Computed values

| crystal | space group | functional | phonon-limited resistivity at 300 K along the most conductive direction (r2SCAN) [uOhm cm] | resistivity anisotropy ρ_max/ρ_min (r2SCAN) | r2SCAN electron-phonon resistivity at 77 K in the Ziman approximation [uOhm cm] | temperature coefficient of resistivity (TCR) due to electron-phonon scattering at 300 K, calculated with r2SCAN [% per K] | τ_Drude (300 K, r2SCAN) [fs] | ħω_p (r²SCAN) [eV] |
|---|---|---|---|---|---|---|---|---|
| AlGaHfZn | No. 47 | r²SCAN | 6.73 | 1.13 | 1.01 | 0.37 | 18.9 | 6.01 |
| Cd4Pt | No. 229 | r²SCAN | 26.38 | 1 | 5.71 | 0.34 | 28.6 | 2.55 |